Formula & Symmetry & Method & Result \\
\hline
Ba$_2$YCr$_3$O$_7$ & Pmmm & r²SCAN+U & hole mass (along c) 0.53 m_e; hole mass (along a) 2.3 m_e; hole mass (along b) 2.9 m_e \\
Rb2ZrBr4F2 & C2/m & r²SCAN+rVV10 & hole mass (at 4° from the normal to the ab plane) 0.84 m_e; hole mass (along b) 1.1 m_e; hole mass (at 4° from a) 9.0 m_e \\
CsAlSiO4 & Pna21 & DFT (r2SCAN) & hole mass (along b) 2.9 m_e; hole mass (along c) 3.2 m_e; hole mass (along a) 3.9 m_e \\
Fr$_2$Rb$_2$CdSb$_2$ & R$\bar{3}$m & r²SCAN+rVV10 & hole mass (in the ab plane) 1.4 m_e; hole mass (along c) 1.1 m_e \\
RbLiTcBr$_6$ & P$\bar{3}$1c & r²SCAN+rVV10 & hole mass (in the ab plane) 24 m_e; hole mass (along c) 38 m_e \\
Pb$_2$Bi$_2$Se$_2$S$_3$ & P$\bar{3}$m1 & r²SCAN+rVV10 & hole mass (in the ab plane) 0.27 m_e; hole mass (along c) 0.47 m_e \\
Tl$_2$YInBr$_6$ & R3 & r²SCAN+rVV10 & hole mass (in the ab plane) 1.1 m_e; hole mass (along c) 8.1 m_e \\
LiScGa$_2$Cl$_6$ & P2$_1$/c & DFT (r2SCAN) & hole mass (at 3° from the normal to the ab plane) 1.0 m_e; hole mass (along b) 2.7 m_e; hole mass (at 3° from a) 3.8 m_e \\
C$_{12}$H$_{15}$NO$_2$ & P2$_1$ & r²SCAN+rVV10 & hole mass (along b) 6.5 m_e; hole mass (normal to the bc plane) 22 m_e; hole mass (along c) 50 m_e \\
NaBaBO$_3$ & C2/m & DFT (r2SCAN) & hole mass (at 12° from a) 3.3 m_e; hole mass (along b) 4.8 m_e; hole mass (at 12° from the normal to the ab plane) 24 m_e \\
SrCo2(PO4)2·2H2O & C2/m & r²SCAN+U & hole mass (along b) 3.0 m_e; hole mass (along a) 3.3 m_e \\
gamma-indium(III) selenide & - & r²SCAN+rVV10 & hole mass (in the ab plane) 2.5 m_e; hole mass (along c) 1.6 m_e \\
RbTmMgTe$_3$ & Cmcm & r²SCAN+rVV10 & hole mass (along a) 0.26 m_e; hole mass (along c) 1.1 m_e; hole mass (along b) 2.4 m_e \\
LiRh(CO$_3$)$_2$ & R$\bar{3}$ & DFT (r2SCAN) & hole mass (in the ab plane) 5.9 m_e; hole mass (along c) 10 m_e \\
Fr2Rb3AtO6 & C2/m & DFT (r2SCAN) & hole mass (along [101]) 5.5 m_e; hole mass (along [10−1]) 9.0 m_e; hole mass (along b) 19 m_e \\
C14H10CdO6 & P2/c & r²SCAN+rVV10 & hole mass (at 4° from c) 5.5 m_e; hole mass (at 4° from the normal to the bc plane) 20 m_e; hole mass (along b) 44 m_e \\
Tl$_5$PS$_4$F$_2$ & Amm2 & r²SCAN+rVV10 & hole mass (along a) 0.62 m_e; hole mass (along b) 1.4 m_e; hole mass (along c) 1.9 m_e \\
Mg$_3$NiCl$_8$ & R$\bar{3}$m & r²SCAN+U+rVV10 & hole mass (in the ab plane) 2.2 m_e; hole mass (along c) 2.3 m_e \\
C$_{10}$H$_{12}$IN$_3$O & P$\bar{1}$ & r²SCAN+rVV10 & hole mass (at 3° from a) 5.8 m_e \\
Sr$_5$GeBi$_2$ & Pnma & r²SCAN+rVV10 & hole mass (along a) 0.34 m_e; hole mass (along c) 1.6 m_e; hole mass (along b) 3.9 m_e \\
FrHg3Cl7 & C2/m & r²SCAN+rVV10 & hole mass (at 9° from c) 2.0 m_e; hole mass (along b) 2.5 m_e; hole mass (at 9° from the normal to the bc plane) 6.1 m_e \\
Ba3In2As4 & C2/m & r²SCAN+rVV10 & hole mass (along b) 0.18 m_e; hole mass (at 9° from a) 0.59 m_e; hole mass (at 9° from the normal to the ab plane) 3.7 m_e \\
ordered Rb$_2$AuI$_{0.5}$Br$_{0.5}$ & P2/m & r²SCAN+rVV10 & hole mass (along b) 2.9 m_e; hole mass (at 15° from a) 7.2 m_e; hole mass (at 15° from the normal to the ab plane) 20 m_e \\
Li$_2$TlGaO$_4$ & I$\bar{4}$2m & DFT (r2SCAN) & hole mass (in the ab plane) 2.0 m_e; hole mass (along c) 1.7 m_e \\